compound  system  theory  remark  result
hydroxylated (101) surface of α-cristobalite SiO$_2$, 4.9 OH nm⁻², all single silanols  reaction O-Mo(NtBu)2(NMe2)* + NH3 → O-Mo(NtBu)2(NH2)* + HNMe2 (co-reactant's ligand exchange; following O-H* + Mo(NtBu)2(NMe2)2 → O-Mo(NtBu)2(NMe2)* + HNMe2; the grafted Mo is bonded to one O of the surface), in-plane supercell area 1.63 nm²  ωB97M-V//r2SCAN+rVV10  not checked against measurements  adsorption energy before reaction (negative if bound) -0.59 eV; reaction energy from separated reactants to separated products 0.32 eV; reaction energy from separated reactants to separated products, best site found 0.25 eV; reaction energy from separated reactants to adsorbed products, before desorption -0.35 eV; desorption energy of the gaseous product 0.67 eV
Si(100)-(2×1), with one H on each dimer atom  etch step H2O2(g) → H2O (near the surface, with no covalent bond to it) + O (on the site's own Ge and its neighbour Si), with the surface's Ge-Si (the named bond) parted (the first reaction of H2O2 near the Ge-Si dimer bond of (*Si)2(*SiH)GeH; Ge in place of the reacting Si atom), 1.18 nm² cell  ωB97M-V//r2SCAN+rVV10 with a CCSD(T) cluster correction  not checked against measurements  adsorption energy before reaction (negative if bound) -0.23 eV; energy of reaction, separated reactants to product -4.77 eV